compound, symmetry, case, method, result
K3ZnH5, I4/mcm, -, r²SCAN+rVV10, crystallographic density D_x 2.07 g/cc; E_hull (compound itself excluded from the hull) -2 meV per atom; E_coh 2.12 eV/atom
LaHBr2, P63/mmc, -, optB86b-vdW, crystallographic density D_x 4.94 g/cc; E_hull (compound itself excluded from the hull) -43 meV per atom
ScTiFe3Ge, P63mc, -, DFT-r2SCAN, crystallographic density D_x 6.50 g/cc; E_coh 4.80 eV/atom; electronic density of states at the Fermi level N(E_F) 0.616 per eV per atom
Li2Mn3B2O7, Cc, -, DFT-r2SCAN, crystallographic density D_x 3.89 g/cc; E_coh 5.45 eV/atom
Sr2PaN2, P-3m1, -, vdW-DF-cx, crystallographic density D_x 6.66 g/cc; electronic density of states at the Fermi level N(E_F) 0.806 per eV per atom
cesium silver bismuth iodide (Cs2AgBiI6), P-3m1, -, r²SCAN+rVV10, crystallographic density D_x 5.25 g/cc; E_coh 2.60 eV/atom
manganese orthovanadate (Mn3V2O8), C2/m, -, r²SCAN+U, crystallographic density D_x 4.66 g/cc
Cs2RbSrBr5, P21/m, -, DFT-r2SCAN, crystallographic density D_x 3.76 g/cc; E_coh 3.30 eV/atom
NaMo2O4, P-1, -, r²SCAN+U, crystallographic density D_x 4.87 g/cc; E_hull (compound itself excluded from the hull) 93 meV per atom
KSr2Nb3O10, Amm2, -, DFT-r2SCAN, crystallographic density D_x 4.85 g/cc; E_coh 6.27 eV/atom
Re2RuB2, P63/mmc, no spin, DFT-r2SCAN, crystallographic density D_x 14.68 g/cc; E_coh 7.02 eV/atom; electronic density of states at the Fermi level N(E_F) 0.42 per eV per atom
CsMnScTe3, Cmcm, -, r²SCAN+rVV10, crystallographic density D_x 5.03 g/cc; E_hull (compound itself excluded from the hull) 1 meV per atom; E_coh 3.88 eV/atom
LiNi2Sn, F-43m, -, DFT-r2SCAN, crystallographic density D_x 7.80 g/cc; E_hull (compound itself excluded from the hull) 89 meV per atom; E_coh 3.69 eV/atom; electronic density of states at the Fermi level N(E_F) 0.55 per eV per atom
K2CoH6, I4/mmm, -, DFT-r2SCAN, crystallographic density D_x 1.87 g/cc; E_hull (compound itself excluded from the hull) 91 meV per atom; E_coh 2.43 eV/atom
Cs2GeP2, Ibam, -, DFT-r2SCAN, crystallographic density D_x 3.84 g/cc; E_hull (compound itself excluded from the hull) -22 meV per atom; E_coh 2.92 eV/atom
PrPt2, Fd-3m, -, DFT-PBE, crystallographic density D_x 14.65 g/cc; E_hull (compound itself excluded from the hull) -59 meV per atom; electronic density of states at the Fermi level N(E_F) 0.29 per eV per atom
thallium uranate (Tl2UO4), Pbam, -, DFT-r2SCAN, crystallographic density D_x 9.04 g/cc; E_coh 5.25 eV/atom
P2-type sodium cobalt oxide, -, -, r²SCAN+U, crystallographic density D_x 5.06 g/cc; E_hull (compound itself excluded from the hull) 13 meV per atom
NaMn2AlTe4, I-42m, -, r²SCAN+rVV10, crystallographic density D_x 4.33 g/cc; E_coh 3.38 eV/atom
Rb2KFeF6, I4/m, -, r²SCAN+U, crystallographic density D_x 3.63 g/cc; E_hull (compound itself excluded from the hull) -19 meV per atom
Ni3Pt, I4/mmm, -, DFT-PBE, crystallographic density D_x 12.63 g/cc; E_hull (compound itself excluded from the hull) -24 meV per atom; E_coh 5.02 eV/atom; electronic density of states at the Fermi level N(E_F) 1.51 per eV per atom
ordered PdSe0.5S1.5, Cc, -, r²SCAN+rVV10, crystallographic density D_x 5.21 g/cc; E_hull (compound itself excluded from the hull) 32 meV per atom; E_coh 3.78 eV/atom
LaSeI, P21/c, -, DFT-PBE, crystallographic density D_x 5.38 g/cc; E_hull (compound itself excluded from the hull) -3 meV per atom; E_coh 4.55 eV/atom
Pb4Cu3RuO12, R3, -, DFT-r2SCAN, crystallographic density D_x 8.79 g/cc; E_hull (compound itself excluded from the hull) 63 meV per atom; E_coh 4.09 eV/atom; electronic density of states at the Fermi level N(E_F) 0.33 per eV per atom